The (110) face of TaRh2Al (space group P4/mmm) (4.1 Å thick film) was studied in PBEsol+DMFT, where its largest persistent d-electron local moment in the paramagnet equals 0.045 Bohr magnetons, its maximum short-time (τ = 0) d-shell moment equals 1.208 Bohr magnetons and its m*/m_band equals 1.042.
Within r2SCAN+rVV10, a two-dimensional crystal of Pb2CdI6 (space group P-31m) (2 ML) is found to have an electron affinity (EA) of 3.7 eV.
Sr substituting for Yb in Yb4As3 (space group I-43d) (1 in 16) was studied in DFT (PBEsol), where its density of states N(E) averaged over approximately EF ± 0.4 eV equals 0.615 states/eV per atom.
Within r2SCAN meta-GGA, Cs2Fe2I5Br (space group Cm) is found to have a volume per atom of 43 Å³ per atom.